| Formula | Space group | Case | experiment | Theory | Remark | Result |
|---|---|---|---|---|---|---|
| reaction Co(tmeda)(C2H5)Cl* → Co(tmeda)Cl* + C2H5* on Al/Co-terminated CoAl(110) | - | tmeda: tetramethylethylenediamine | - | r2SCAN+rVV10//rev-vdW-DF2 | the same calculation in rev-vdW-DF2 missed its lab check; the energy of spin polarization is rev-vdW-DF2's; the program warned about an electronic state; may be too high, as its change with spin is borrowed; a lower path, on which other bonds change too, may exist; no saddle, as the path falls straight to the products; the slab's lower magnetic state isn't used | activation energy along the proposed path, from the adsorbed reactant 0.53 eV |
| amorphous In-Zn mixed oxide with a molar In-to-Zn ratio of 5:1 | - | O atom (bonded to 3 In; 3.23 Å from the defect) at an O vacancy (charge +2; the missing O was bonded to 3 In; nearest metals In at 2.0 Å, In at 2.3 Å, In at 2.7 Å, In at 3.2 Å and In at 3.3 Å) | - | r2SCAN meta-GGA | such values missed their lab check; a learned potential made the glass | NQCC C_Q for ¹⁷O 5.73 MHz; quadrupolar asymmetry parameter ηQ 0.86 |
| amorphous In-Ga-Zn oxide (In:Ga:Zn = 5:1:3) | - | H atom (of a hydroxyl; nearest O at 0.973 and 2.54 Å; its O has In at 2.17 Å (which has 6 O), In at 2.24 Å (6 O), In at 2.34 Å (6 O); H at 1.79 Å) at an O vacancy holding two H (charge +2; as one H on metal and a hydroxyl; the missing O was bonded to 3 In and 1 Zn; nearest metals In at 2.0 Å, In at 2.5 Å, In at 2.6 Å, Zn at 2.6 Å and In at 3.6 Å) | - | LAK on r2SCAN geometries | such values missed their lab check, which had only other elements; a learned potential made the glass | ²H quadrupole coupling constant C_Q 0.275 MHz; quadrupolar asymmetry parameter ηQ 0.04 |
| Mo/Si-terminated tetragonal MoSi2(110) with one Si atom 2.3 Å below the surface replaced by N | - | N displaced from the lattice site after relaxation | - | rev-vdW-DF2 | - | N z-coordinate relative to the top atoms of the clean slab (positive towards vacuum) -2.35 Å; shift of N from its lattice site 0.90 Å; distance from the nitrogen atom to its nearest silicon neighbor 1.90 Å; distance from the nitrogen atom to its nearest molybdenum neighbor 1.93 Å; N Bader charge -1.48 e; largest host-lattice atomic displacement u_max 0.36 Å |
| silicon (Si) | - | (S_Si + Cl_i) complex, charge 0, spin 1/2, about Cs symmetry, nucleus: Si with 4 Si at 2.35 to 2.36 Å, 5.61 Å from the atom with the most spin, mean of 2 alike | - | PBEsol on HSE06 geometries | the isotropic part lacks core polarization | isotropic hyperfine constant a(²⁹Si) -35.1 MHz; silicon-29 dipolar hyperfine coupling constant (A∥ − A_iso)/2 -1.51 MHz |
| amorphous Si3N4 with 4.3 NH2 and 4.3 NH per nm² | - | reaction N-H* + SiH2I2 → N-SiH2I* + HI, 1.16 nm² cell | - | ωB97M-V//r2SCAN+rVV10 | r2SCAN+rVV10 missed its lab check on barriers; its edge-sharing tetrahedra may be unusually reactive; one patch of a glass that a learned potential made; the adsorbed molecule has a nearly broken bond; the slab has a lower form | activation barrier from the adsorbed state 0.51 eV |
| zinc oxide (ZnO) | - | (V_O + V_Zn) complex, charge +2, spin 1, about Cs symmetry, nucleus: O with 4 Zn at 1.95 to 1.98 Å, 3.04 Å from the atom with the most spin, mean of 2 alike, the lower in isotropic coupling's size of 2 such | - | PBEsol on HSE06 geometries | - | a_iso(¹⁷O) -0.33 MHz; uniaxial hyperfine constant b of the oxygen-17 nucleus (A∥ = a + 2b) -2.77 MHz; quadrupolar coupling constant χ of oxygen-17 -0.51 MHz; integrated spin magnetization in the atom's Voronoi volume 0.040 electrons |
| amorphous In2O3 (a-In2O3) | - | O atom (neighbours In at 2.12 Å (which has 5 O), In at 2.15 Å (5 O), In at 2.24 Å (4 O), In at 2.43 Å (5 O); 2.59 Å from the defect) at interstitial H (charge -1; as H on metal; nearest metals In at 1.9 Å, In at 1.9 Å, In at 2.6 Å, In at 2.6 Å and In at 3.8 Å) | - | LAK ΔSCF on r2SCAN geometries | not checked against measurements; a learned potential made the glass; usually not the lowest form at this charge; without the cell's charged background, about 0.2 eV higher per unit of positive charge | EB(O 1s) − ⟨EB(O 1s, defect-free film)⟩ -0.02 eV |
| amorphous In-Ga-Zn oxide (In:Ga:Zn = 4:2:3) | - | H atom (neighbours Ga at 1.58 Å (which has 3 O), Zn at 1.96 Å (3 O); nearest O at 2.59 and 2.81 Å) at an O vacancy holding one H (charge +1; as H on metal; the missing O was bonded to 1 In, 1 Ga and 2 Zn; nearest metals Ga at 1.7 Å, Zn at 2.1 Å, In at 2.5 Å, Zn at 2.8 Å and Zn at 3.5 Å) | - | LAK on r2SCAN geometries | such values missed their lab check, which had only other elements; a learned potential made the glass | ²H quadrupole coupling constant C_Q 0.076 MHz; quadrupolar asymmetry parameter ηQ 0.26 |
| bare Mo(110) | - | O atom (in MoO2; bonded to Mo, and to 2 Mo of the surface) of the adsorbed product of the step MoO2Cl* → MoO2* + Cl* (earlier: MoO2Cl2 dissociates at its bond to Cl), coverage 0.89 per nm² | - | PBEsol ΔSCF on r2SCAN+rVV10 geometries | its lab check passed, but had no case like this; the product may have lower forms | O 1s BE (vs. EF, one-point calibration to experiment) 530.51 eV |
| non-crystalline In–Ga–Zn oxide with [In]:[Ga]:[Zn] = 1:1:4 | - | Zn atom (bonded to 4 O at 1.88 to 2.08 Å) (the 3rd highest in coupling of 3 such), no defects, quench #2 | - | r2SCAN with semicore states | such values missed their lab check; a learned potential made the glass | nuclear quadrupole coupling constant C_Q of ⁶⁷Zn -24.0 MHz |
| a-HfO2 (6.7 OH/nm²) | - | reaction O-[C3H9Si]* + HfI4 → O-HfI3* + [C3H9Si]I at a full inhibitor layer of (dimethylamino)trimethylsilane (bound by SiMe3(NMe2) + H* → SiC3H9* + C2H7N; 2.5 per nm²), in-plane cell area 1.19 nm² | - | HSE06-D3(BJ)//r2SCAN+rVV10 | not checked against measurements; one patch of a glass that a learned potential made | reaction energy between isolated reactants and isolated products -0.52 eV |
| nickel disilicide (NiSi2) | - | (335) slab, CaF₂ structure, non-reconstructed, cut off-axis from (111), complete Si–Ni–Si sandwich atop each terrace, step-edge termination with the third lowest PBEsol energy midway between the Si-rich and Ni-rich limits, fewest neighbors on Ni (4), 1 fewer Si per edge repeat than bulk and terraces account for | - | DFT (PBEsol) | not checked against measurements | work function 4.5 eV |
| SiF4 adsorbed on α-quartz SiO2(0001) with 9.7 × 10¹⁴ geminal silanols per cm² | - | adsorbed as the whole molecule, 0.70 per square nanometre | - | ωB97M-V//r2SCAN+rVV10 | the same calculation in r2SCAN+rVV10 missed its lab check | Ead (negative values indicate attraction to the surface) -0.31 eV |
| vacancy-compensated Sr-doped Pca2₁ HfO2, Sr on 3.12% of cation sites and vacancies on 1.56% of O sites | - | (111) film, -1% biaxial strain, one Hf31SrO63 SQS | - | r2SCAN+rVV10 | - | mean Born dynamical charge of Sr 2.66 e; mean Born dynamical charge of Hf 5.17 e; mean Born dynamical charge of O -2.59 e |
| aluminum nitride (AlN) | P63mc, hexagonal | decohesion at a (10-10) layer of interstitial nitrogen atoms, structure: wurtzite, N sheet density: 1.62 nm⁻² (1 per 4 primitive 2D cells), cell charge: 0, atomic plane spacing at the cut: 1.79 Å, outermost atoms: Al and N on each face | - | r2SCAN meta-GGA | - | rigid decohesion energy at an opening of 0.25 Å 0.583 J m-2; rigid decohesion energy at an opening of 0.45 Å 1.436 J m-2; rigid decohesion energy at an opening of 0.65 Å 2.316 J m-2; rigid decohesion energy at an opening of 0.9 Å 3.289 J m-2; rigid decohesion energy at an opening of 1.4 Å 4.637 J m-2; rigid decohesion energy at an opening of 2.2 Å 5.570 J m-2 |
| Ne + Ge system (two neutral atoms in free space) | - | energies in the center-of-mass system, collision at zero impact parameter, lowest state found | - | scalar-relativistic Hartree-Fock | not checked against measurements | distance of closest approach r0 at E = 1000 eV 0.4299 Å; distance of closest approach r0 at E = 3000 eV 0.282 Å |
| all-amorphous HfO2-on-In3GaZn2O8 stack | - | Zn atom (bonded to 3 O at 1.90 to 1.98 Å and 1 F at 1.99 Å; bonded to the added F; 1.4 Å into the amorphous In3GaZn2O8 from the interface) at an O vacancy with added F (charge +1; 0.6 Å into the amorphous In3GaZn2O8 from the interface) in a stack | - | PBEsol ΔSCF on HSE06 geometries | atoms' shifts narrowly missed their lab check; one small model of the interface; includes a wider rearrangement of the stack | Zn 2p binding energy shift with respect to the same atom without the defect 0.62 eV; initial-state component of the Zn 2p CLS vs. the same atom in the defect-free cell 0.51 eV; final-state term of ΔEB(Zn 2p) relative to the same atom in the defect-free model 0.11 eV |
| Hf2Zn | I4/mmm, tetragonal | - | a = 3.25, c = 11.21 Å (MoSi2 type) | DFT (PBEsol) | - | a 3.196 Å; lattice constant c 11.193 Å |
| non-crystalline In–Ga–Zn oxide with [In]:[Ga]:[Zn] = 4:1:1 | - | O vacancy holding one H (charge 0; as H on metal; the missing O was bonded to 1 In and 2 Ga; nearest metals In at 1.9 Å, Zn at 2.0 Å, In at 2.4 Å, In at 2.5 Å and Ga at 3.4 Å) | - | HSE06 hybrid DFT | not checked against measurements; a learned potential made the glass; the structure isn't a minimum in HSE06 | energy with respect to the mean of the two adjacent charge states (positive means this state is never stable) 1.63 eV |
| a Ga dangling bond (backed by three N) near the interface of SiO2 on the polar faces of GaN | - | 0.7 Å into the GaN from interface 1, the Ga face, (0001), of GaN against SiO2, total charge 0, reaction: among the atoms of Ga• + HF, a step that breaks Ga-O, Ga-F, Ga-O and O-H and forms Ga-F and H-H | - | r2SCAN + transition-state theory with a kT/h prefactor | one path at one site in one model; a more direct path may be much lower; may include a change elsewhere in the stack; more than one step, with one saddle converged; not checked against measurements | log10 k_−1 (k_−1 in s⁻¹, reverse step, ZPE-corrected) at 125 °C 3.9; log10 k_−1 (k_−1 in s⁻¹, reverse step, ZPE-corrected) at 400 °C 7.8 |
| RuH(PF3) adsorbed on Ru(0001) | - | - | - | rev-vdW-DF2 | this method missed its lab check; a bond is so stretched that an adsorbate may be little more than its pieces; a ligand is bound by another atom than usual | energy of formation from Ru(s), HF(g), PH3(g) and H2(g) -2.27 eV |
| a-HfO2 on monolayer WSe2 | - | O atom (bonded to 2 Hf at 1.98 to 2.00 Å with an angle of 103°; 0.0 Å from the defect's centre; 1.6 Å into the amorphous HfO2 from the interface) at an O dangling bond (backed by two Hf) (charge -1; 1.6 Å into the amorphous HfO2 from the interface) in a stack | - | HSE06 ΔSCF on HSE06+D3(BJ) geometries | atoms' shifts narrowly missed their lab check; one small model of the interface | O 1s chemical shift from the average binding energy in the bulk-like region of the amorphous HfO2 in the absence of the defect -1.33 eV |
| gas-phase reaction AsH2Et → AsH2 + Et | - | - | - | a collision-limit estimate on ωB97M(2)//PBE0-D3(BJ) | not checked against measurements | log10 of an upper bound on the high-pressure rate constant in s⁻¹ at 200 °C -9.6; log10 of an upper bound on the high-pressure rate constant in s⁻¹ at 300 °C -4.6; log10 of an upper bound on the high-pressure rate constant in s⁻¹ at 400 °C -1.1 |